DFT results

MgAl in Fd-3m, cubic / MACE-MPA-0 (machine-learned potential) / formation enthalpy: 0.04 eV/atom
InYSb2N4 in Pmm2, orthorhombic / AM05 / electronic density of states near the Fermi level (within about 0.2 eV): 0.159 states/eV per atom
InGa5Se4S2 in Cm, monoclinic, +2.4% biaxial strain in the (100) plane / PBE+D3(BJ) / distance from indium to the furthest atom in its first coordination sphere: 2.640 Å / strain component in the direction normal to (100): -2.835 %
GeSiO4 in Cmmm, orthorhombic, +3% uniaxial strain along [100] / GGA-PBEsol / electron effective mass: 0.32 m_0
Mo2Pt4NiSi5 in Pm, monoclinic, +2% uniaxial strain along [001], other dimensions held / r²SCAN / electronic density of states near the Fermi level (within about 0.4 eV): 0.437 states/eV per atom / strain energy per atom: 5.317 meV per atom / uniaxial stress σ (positive in tension): 5.718 GPa
PbSi3C2Ge2 in Cm / GGA-PBEsol / atomic volume: 18.0 A^3/atom
ZrGe2Si3N8 in Pm, monoclinic / GGA-PBEsol / average distance from the Zr site to its 4 nearest neighbors: 2.002 Å
zircon (ZrSiO4), -0.75% biaxial strain in the (001) plane / GGA-PBEsol / computed lowest direct bandgap: 5.070 eV
MoW3Se6Te2, ultrathin sheet, -1% uniaxial strain in its plane, at right angles to a shortest lattice vector / Stillinger-Weber (force field) / strain energy per atom: 1.110 meV per atom / uniaxial stress (tension positive): -1.100 N/m
NbWS2Te2, ultrathin sheet, +0.5% biaxial strain in its plane / rVV10 / electronic density of states near the Fermi level (within about 0.2 eV): 0.668 states/eV per atom
InAlSe2Te in Cm, +0.75% uniaxial strain along [100] / PBE+D3(BJ) / computed bandgap energy: 0.00 eV
HfTaTiO6 in Imm2, orthorhombic / MACE-MPA-0 (machine-learned potential) (remark: without LO-TO splitting) / highest phonon wavenumber at q = 0 (without LO–TO splitting): 648 cm⁻¹